r2SCAN meta-GGA gives rhombohedral Sc₄PtCu₂Ag [R3̄m] a copper electric field gradient (Vzz) of -0.10 ×10²¹ V/m², a η of the EFG at Cu of 0.00, an absolute value of eQV_zz/h at the copper nucleus of 0.532 MHz, a highest Cu NQR frequency of 0.266 MHz, a silver electric field gradient (Vzz) of -2.40 ×10²¹ V/m² and a η of the EFG at Ag of 0.00.

r2SCAN meta-GGA predicts that orthorhombic Pd₂Pt₅Sn [Pbam] has a palladium electric field gradient (Vzz) of -3.18 ×10²¹ V/m², a η of the EFG at Pd of 0.55, an absolute value of eQV_zz/h at the palladium nucleus of 50.8 MHz, a highest Pd NQR frequency of 14.5 MHz, a tin electric field gradient (Vzz) of -4.14 ×10²¹ V/m² and a η of the EFG at Sn of 0.23.

r2SCAN+rVV10 gives monoclinic LiTl₃Se₂ [C2/m] a lithium electric field gradient (Vzz) of -0.02 ×10²¹ V/m², a η of the EFG at Li of 0.45, an absolute value of eQV_zz/h at the lithium nucleus of 0.020 MHz and a highest Li NQR frequency of 0.010 MHz.

r2SCAN meta-GGA gives tetragonal Mg₂Rh₅BeB₂ [P4/mbm] a magnesium electric field gradient (Vzz) of -0.68 ×10²¹ V/m², a η of the EFG at Mg of 0.02, an absolute value of eQV_zz/h at the magnesium nucleus of 3.26 MHz, a highest Mg NQR frequency of 0.979 MHz, a beryllium electric field gradient (Vzz) of 0.04 ×10²¹ V/m² and a η of the EFG at Be of 0.00.

r2SCAN meta-GGA predicts that monoclinic Ti₈AlBi₂ [C2/m] has an aluminum electric field gradient (Vzz) of -0.44 ×10²¹ V/m², a η of the EFG at Al of 0.48, an absolute value of eQV_zz/h at the aluminum nucleus of 1.57 MHz, a highest Al NQR frequency of 0.451 MHz, a bismuth electric field gradient (Vzz) of 16.5 ×10²¹ V/m² and a η of the EFG at Bi of 0.04.

r2SCAN+rVV10 gives monoclinic Ta₂PtTe₆ [C2/m] a tantalum electric field gradient (Vzz) of 9.22 ×10²¹ V/m², a η of the EFG at Ta of 0.11, an absolute value of eQV_zz/h at the tantalum nucleus of 707 MHz and a highest Ta NQR frequency of 151 MHz.

r2SCAN+rVV10 gives orthorhombic La₄GeSe₂S [Imma] a germanium electric field gradient (Vzz) of 0.62 ×10²¹ V/m², a η of the EFG at Ge of 0.93, an absolute value of eQV_zz/h at the germanium nucleus of 2.93 MHz, a highest Ge NQR frequency of 0.452 MHz, a sulfur electric field gradient (Vzz) of -0.86 ×10²¹ V/m² and a η of the EFG at S of 0.60.

r2SCAN+U gives tetragonal FePaSi₂O₈ [I4̄m2] an iron electric field gradient (Vzz) of 2.51 ×10²¹ V/m² and a η of the EFG at Fe of 0.01.

r2SCAN meta-GGA gives La2Cu7Ga3 [P2/m] a lanthanum electric field gradient (Vzz) of 4.48 ×10²¹ V/m², a η of the EFG at La of 0.22, an absolute value of eQV_zz/h at the lanthanum nucleus of 22.3 MHz and a highest La NQR frequency of 4.76 MHz.

r2SCAN meta-GGA predicts that trigonal BaCaAu₂Ga₂ [P3̄m1] has a barium electric field gradient (Vzz) of -9.66 ×10²¹ V/m², a η of the EFG at Ba of 0.00, an absolute value of eQV_zz/h at the barium nucleus of 55.1 MHz, a highest Ba NQR frequency of 27.6 MHz, a calcium electric field gradient (Vzz) of 0.81 ×10²¹ V/m² and a η of the EFG at Ca of 0.00.

r2SCAN meta-GGA predicts that tetragonal YNb₂Ga₄ [I4/mmm] has an yttrium electric field gradient (Vzz) of 6.85 ×10²¹ V/m², a η of the EFG at Y of 0.00, a niobium electric field gradient (Vzz) of -9.17 ×10²¹ V/m², a η of the EFG at Nb of 0.00, an absolute value of eQV_zz/h at the niobium nucleus of 71.0 MHz and a highest Nb NQR frequency of 11.8 MHz.

r2SCAN meta-GGA predicts that rhombohedral Ca₄In₂Ga [R3̄m] has an indium electric field gradient (Vzz) of -0.54 ×10²¹ V/m², a η of the EFG at In of 0.00, an absolute value of eQV_zz/h at the indium nucleus of 10.1 MHz, a highest In NQR frequency of 1.68 MHz, a gallium electric field gradient (Vzz) of 0.61 ×10²¹ V/m² and a η of the EFG at Ga of 0.00.

r2SCAN meta-GGA predicts that Tl3Cd2F7 [I4/mmm] has a cadmium electric field gradient (Vzz) of -0.95 ×10²¹ V/m² and a η of the EFG at Cd of 0.00.

r2SCAN meta-GGA gives orthorhombic Sr₂ZnSi [Amm2] a zinc electric field gradient (Vzz) of 7.55 ×10²¹ V/m², a η of the EFG at Zn of 0.59, an absolute value of eQV_zz/h at the zinc nucleus of 22.3 MHz, a highest Zn NQR frequency of 6.31 MHz, a silicon electric field gradient (Vzz) of 1.75 ×10²¹ V/m² and a η of the EFG at Si of 0.96.

r2SCAN meta-GGA gives tetragonal Ca₂Zn₄AlSi₃ [P4̄m2] a calcium electric field gradient (Vzz) of 1.26 ×10²¹ V/m², a η of the EFG at Ca of 0.53, an absolute value of eQV_zz/h at the calcium nucleus of 1.24 MHz, a highest Ca NQR frequency of 0.258 MHz, an aluminum electric field gradient (Vzz) of -3.12 ×10²¹ V/m² and a η of the EFG at Al of 0.00.

r2SCAN meta-GGA gives tetragonal Ca₂Ag₄Zn₃Al [P4̄m2] a calcium electric field gradient (Vzz) of 1.07 ×10²¹ V/m², a η of the EFG at Ca of 0.04, an absolute value of eQV_zz/h at the calcium nucleus of 1.06 MHz, a highest Ca NQR frequency of 0.226 MHz, an aluminum electric field gradient (Vzz) of -1.55 ×10²¹ V/m² and a η of the EFG at Al of 0.00.